Calculated properties

Within harmonic transition-state theory on rev-vdW-DF2, *CH3C(CH)O + *O → *CH3C(C)O + *OH on Ru(10-15) (remark: this method missed its lab check on barriers) is found to have a log₁₀(k1/s⁻¹), forward step, per site with θ = 1 for each adsorbed reactant, T = 200 °C of 1.4, a log₁₀(k1/s⁻¹), forward step, per site with θ = 1 for each adsorbed reactant, T = 300 °C of 3.5, a log₁₀(k1/s⁻¹), forward step, per site with θ = 1 for each adsorbed reactant, T = 400 °C of 5.0 and a log10(k_rev/s⁻¹) at 300 °C, per site at unit coverages of -0.7.

Within harmonic transition-state theory on RPBE//rev-vdW-DF2, cyclo[CCHCHCHCHCH]* + O* → cyclo[CCCHCHCHCH]* + OH* on Mo(110) is found to have a log₁₀(k1/s⁻¹), forward step, per site with θ = 1 for each adsorbed reactant, T = 200 °C of -2.4, a log₁₀(k1/s⁻¹), forward step, per site with θ = 1 for each adsorbed reactant, T = 300 °C of 0.4, a log₁₀(k1/s⁻¹), forward step, per site with θ = 1 for each adsorbed reactant, T = 400 °C of 2.4 and a log10(k_rev/s⁻¹) at 300 °C, per site at unit coverages of 2.6.

the bond scission of adsorbed PH3 that gives PH2* and H* on rhodium (111) was studied in harmonic transition-state theory on RPBE//rev-vdW-DF2 (remark: the saddle is mainly another motion than the bond's breaking), where its log10 of the forward rate constant in s⁻¹ at 200 °C equals 10.4, its log10 of the forward rate constant in s⁻¹ at 300 °C equals 10.7, its log10 of the forward rate constant in s⁻¹ at 400 °C equals 10.9, its log10(k_rev/s⁻¹) at 300 °C, per site at unit coverages equals 5.2 and its log10 γ at 300 °C, γ = reaction probability per gas-surface collision equals 0.0.

the bond scission of adsorbed IrH(PF3)3 that gives Ir(PF3)3* and H* on iridium (111) was studied in harmonic transition-state theory on rev-vdW-DF2 (remark: this method missed its lab check on barriers), where its log10 of the forward rate constant in s⁻¹ at 200 °C equals 12.7, its log10 of the forward rate constant in s⁻¹ at 300 °C equals 12.8, its log10 of the forward rate constant in s⁻¹ at 400 °C equals 12.9 and its log10(k_rev/s⁻¹) at 300 °C, per site at unit coverages equals 10.2.